Simulation summary

r²SCAN predicts that Zn2InGaO5 (P63/mmc) has a frequency of the softest of the zone-centre optic and cell-doubling modes calculated with r2SCAN of 21 cm^-1.